[DFT (PBEsol)] Fe5BGe2 in I4/mcm, on the lattice of Fe5BSi2: transverse speed of sound in a polycrystal = 3.446 km/s, elastic Debye temperature = 532.6 K